Task: estimate the r2SCAN+rVV10 result for C7H5ClN2O3 (P21/c).
Answer: zz component of the Cl electric-field-gradient tensor in its principal axis system 37.3 ×10²¹ V/m², (Vxx − Vyy)/Vzz at the Cl site 0.28, absolute value of the nuclear quadrupole coupling constant of chlorine 73.6 MHz and highest Cl NQR frequency 37.3 MHz

Q: What does r²SCAN give for MnCoGe (P-62m)?
A: The zz component of the Mn electric-field-gradient tensor in its principal axis system is -1.12 ×10²¹ V/m², the (Vxx − Vyy)/Vzz at the Mn site is 0.56, the absolute value of the nuclear quadrupole coupling constant of manganese is 8.93 MHz, the highest Mn NQR frequency is 2.54 MHz, the zz component of the Co electric-field-gradient tensor in its principal axis system is 3.95 ×10²¹ V/m² and the (Vxx − Vyy)/Vzz at the Co site is 0.62.